Calculated properties

hybrid DFT (HSE06) predicts that AgHg3SbO6 (R-3c) has an electronic dielectric constant of 4.36, a refractive index n of 2.09, a birefringence of 0.125, a reflectivity below the band gap of 0.124 and an electronic polarizability volume of 21.4 Å³ per formula unit.
r²SCAN and HSE06 predicts that CuP<sub>2</sub>O<sub>6</sub> (copper(II) metaphosphate) (C2/c) has an electronic dielectric constant of 2.38, an ionic permittivity of 1.91, a refractive index n of 1.54, a birefringence of 0.111, a reflectivity below the band gap of 0.046 and an electronic polarizability volume of 9.75 Å³ per formula unit.
DFT (r2SCAN) gives LaCuMg<sub>2</sub>S<sub>4</sub> (Cmcm) (remark: has imaginary modes) an electronic dielectric constant of 6.56, a refractive index n of 2.56, a birefringence of 0.151, a reflectivity below the band gap of 0.192, an electronic polarizability volume of 24.0 Å³ per formula unit and a max. polar LO freq. of 377 cm-1.
hybrid DFT (HSE06) predicts that RbCrCl3 (C2/c) has an electronic dielectric constant of 2.87, a refractive index n of 1.69, a birefringence of 0.084, a reflectivity below the band gap of 0.066 and an electronic polarizability volume of 11.9 Å³ per formula unit.
hybrid DFT (HSE06) predicts that BaEr<sub>2</sub>Si<sub>3</sub>O<sub>10</sub> (P2<sub>1</sub>/m) has an electronic dielectric constant of 2.94, a refractive index n of 1.72, a birefringence of 0.025, a reflectivity below the band gap of 0.069 and an electronic polarizability volume of 20.0 Å³ per formula unit.
hybrid DFT (HSE06) predicts that Cu<sub>3</sub>WO<sub>6</sub> (Pa-3) has an electronic dielectric constant of 4.48, a refractive index n of 2.12, a birefringence of 0.000, a reflectivity below the band gap of 0.128 and an electronic polarizability volume of 15.0 Å³ per formula unit.
DFT (r2SCAN) gives Ca<sub>2</sub>AlNbO<sub>6</sub> (P2<sub>1</sub>/c) an electronic dielectric constant of 4.24, an ionic permittivity of 19.3, a refractive index n of 2.06, a birefringence of 0.016, a reflectivity below the band gap of 0.120 and an electronic polarizability volume of 13.7 Å³ per formula unit.
r²SCAN+U and HSE06 predicts that MnTiV2O6 (P1) has an electronic dielectric constant of 5.44, an ionic permittivity of 13.9, a refractive index n of 2.33, a birefringence of 0.116, a reflectivity below the band gap of 0.160 and an electronic polarizability volume of 15.0 Å³ per formula unit.
r²SCAN+U+rVV10 and HSE06 predicts that MnC₄H₄O₄·4H₂O (No. 2) has an electronic dielectric constant of 2.44, an ionic permittivity of 2.37, a refractive index n of 1.56, a birefringence of 0.152, a reflectivity below the band gap of 0.048 and an electronic polarizability volume of 15.8 Å³ per formula unit.
hybrid DFT (HSE06) predicts that La<sub>4</sub>CuO<sub>7</sub> (C2/m) has an electronic dielectric constant of 4.50, a refractive index n of 2.12, a birefringence of 0.201, a reflectivity below the band gap of 0.129 and an electronic polarizability volume of 23.4 Å³ per formula unit.
r²SCAN and r²SCAN+rVV10 predicts that Si<sub>2</sub>Se<sub>3</sub>S (Cm) has an electronic dielectric constant of 4.55, an ionic permittivity of 1.21, a refractive index n of 2.13, a birefringence of 0.438, a reflectivity below the band gap of 0.131 and an electronic polarizability volume of 21.1 Å³ per formula unit.
When In2O3 (Ia-3) is measured, the electronic permittivity is 4.08 (single crystal). When In2O3 (cubic, Tl2O3 type, Ia-3) is measured, the refractive index is 2.08 (at 589.3 nm). hybrid DFT (HSE06) gives corundum-type indium sesquioxide (R-3c) an electronic dielectric constant of 4.18, a refractive index n of 2.04, a birefringence of 0.053, a reflectivity below the band gap of 0.118 and an electronic polarizability volume of 7.83 Å³ per formula unit.
r²SCAN and r²SCAN+rVV10 predicts that SnGeO<sub>3</sub> (R-3) has an electronic dielectric constant of 4.43, an ionic permittivity of 5.38, a refractive index n of 2.10, a birefringence of 0.061, a reflectivity below the band gap of 0.127 and an electronic polarizability volume of 9.30 Å³ per formula unit.
hybrid DFT (HSE06) predicts that MnGaF<sub>5</sub> (C2/c) has an electronic dielectric constant of 2.17, a refractive index n of 1.47, a birefringence of 0.012, a reflectivity below the band gap of 0.036 and an electronic polarizability volume of 5.97 Å³ per formula unit.
DFT (r2SCAN) gives CaAl<sub>2</sub>As<sub>2</sub>O<sub>7</sub> (R32) an electronic dielectric constant of 3.03, an ionic permittivity of 3.98, a refractive index n of 1.74, a birefringence of 0.104, a reflectivity below the band gap of 0.073 and an electronic polarizability volume of 16.7 Å³ per formula unit.
hybrid DFT (HSE06) predicts that V3O3(PO4) (R3m) has an electronic dielectric constant of 3.97, a refractive index n of 1.99, a birefringence of 0.058, a reflectivity below the band gap of 0.110 and an electronic polarizability volume of 15.3 Å³ per formula unit.
r²SCAN and r²SCAN+rVV10 gives Bi3O2Se3 (I4/mmm) (remark: has imaginary modes) an electronic dielectric constant of 14.5, an ionic permittivity of 102, a refractive index n of 3.81, a birefringence of 0.999, a reflectivity below the band gap of 0.341 and an electronic polarizability volume of 35.3 Å³ per formula unit.
DFT (r2SCAN) gives CsLiCrO<sub>4</sub> (lithium cesium chromate) (P2<sub>1</sub>/c) an electronic dielectric constant of 2.75, an ionic permittivity of 4.49, a refractive index n of 1.66, a birefringence of 0.018, a reflectivity below the band gap of 0.061 and an electronic polarizability volume of 10.8 Å³ per formula unit.
DFT (r2SCAN) gives Ru<sub>2</sub>HfSi (Fm-3m) an electronic dielectric constant of 26.5, an ionic permittivity of 27.2, a refractive index n of 5.14, a birefringence of 0.000, a reflectivity below the band gap of 0.455 and an electronic polarizability volume of 12.4 Å³ per formula unit.
hybrid DFT (HSE06) predicts that CaN (C2/m) has an electronic dielectric constant of 6.02, a refractive index n of 2.45, a birefringence of 0.370, a reflectivity below the band gap of 0.177 and an electronic polarizability volume of 5.24 Å³ per formula unit.
r²SCAN and r²SCAN+rVV10 predicts that C<sub>4</sub>H<sub>4</sub>AgF<sub>4</sub>N<sub>2</sub>NbO (Cmce) has an electronic dielectric constant of 2.92, an ionic permittivity of 4.24, a refractive index n of 1.71, a birefringence of 0.119, a reflectivity below the band gap of 0.068 and an electronic polarizability volume of 18.7 Å³ per formula unit.
DFT (r2SCAN) predicts that BiBO3 (P21/c) has an electronic dielectric constant of 4.20, an ionic permittivity of 13.0, a refractive index n of 2.05, a birefringence of 0.099, a reflectivity below the band gap of 0.118 and an electronic polarizability volume of 8.08 Å³ per formula unit.
r²SCAN+U and HSE06 gives KZrVF<sub>7</sub> (Pnna) an electronic dielectric constant of 2.27, an ionic permittivity of 5.28, a refractive index n of 1.51, a birefringence of 0.021, a reflectivity below the band gap of 0.041 and an electronic polarizability volume of 9.99 Å³ per formula unit.
hybrid DFT (HSE06) predicts that MgInAlF6 (P312) has an electronic dielectric constant of 2.26, a refractive index n of 1.50, a birefringence of 0.001, a reflectivity below the band gap of 0.040 and an electronic polarizability volume of 9.58 Å³ per formula unit.